formula & system & functional & remark & energy above the wurtzite phase [meV per formula unit] \\
\hline
zinc blende Al0.75Sc0.25N with Zn on 4.17% of the cation sites and Si on 4.17% of the cation sites & stress-free, one quasi-random Al32Sc12Si2Zn2N48 cell & r²SCAN & not checked against measurements & 102.6 \\